| Compound | Space group | System | Method | Remark | Result | experiment |
|---|---|---|---|---|---|---|
| NbNiB | P-62m | - | DFT-r2SCAN | doubtful | resistivity from phonons at 300 K (in the basal plane) 114.4 μΩ cm; resistivity from phonons at 300 K (along c) 80.51 μΩ cm; electron-phonon coupling constant λ 0.237; electrons' mean free path at 300 K 6.732 nm | - |
| IrCu | P4/nmm | on the lattice of AgCu | DFT-PBEsol | - | resistivity from phonons at 300 K (in the basal plane) 22.79 μΩ cm; resistivity from phonons at 300 K (along c) 22.66 μΩ cm; electron-phonon coupling constant λ 0.404; electrons' mean free path at 300 K 6.139 nm | - |
| TiVInC | P6_3mc | - | DFT-r2SCAN | - | resistivity from phonons at 300 K (in the basal plane) 43.77 μΩ cm; resistivity from phonons at 300 K (along c) 50.31 μΩ cm; electron-phonon coupling constant λ 0.550; electrons' mean free path at 300 K 8.532 nm | - |
| RhCu2Al4 | R-3m | - | DFT-r2SCAN | - | resistivity from phonons at 300 K (in the basal plane) 13.43 μΩ cm; resistivity from phonons at 300 K (along c) 18.19 μΩ cm; electron-phonon coupling constant λ 0.526; electrons' mean free path at 300 K 8.516 nm | - |
| BeCu2 | I4/mmm | - | DFT-r2SCAN | - | resistivity from phonons at 300 K (in the basal plane) 3.729 μΩ cm; resistivity from phonons at 300 K (along c) 5.187 μΩ cm; electron-phonon coupling constant λ 0.270; electrons' mean free path at 300 K 18.36 nm | - |
| Ti3NbC2N2 | P4mm | at the lattice parameters of Ti3VC2N2 | DFT-r2SCAN | doubtful | resistivity from phonons at 300 K (in the basal plane) 16.40 μΩ cm; resistivity from phonons at 300 K (along c) 29.73 μΩ cm; electron-phonon coupling constant λ 0.704 | - |
| body-centered cubic Ba | - | +3% equibiaxial strain in (001), other strain components zero | DFT-PBEsol | - | resistivity from phonons at 300 K (in the basal plane) 31.72 μΩ cm; resistivity from phonons at 300 K (along c) 32.32 μΩ cm; electron-phonon coupling constant λ 0.252; electrons' mean free path at 300 K 10.06 nm | unstrained Ba (Im-3m): resistivity = 36 μΩ cm (293 K); unstrained Ba (bcc, Im-3m): resistivity = 34 μΩ cm (300 K) |
| TaNiCu | P-6m2 | - | DFT-r2SCAN | - | resistivity from phonons at 300 K (in the basal plane) 29.86 μΩ cm; resistivity from phonons at 300 K (along c) 24.18 μΩ cm; electron-phonon coupling constant λ 0.739; electrons' mean free path at 300 K 3.296 nm | - |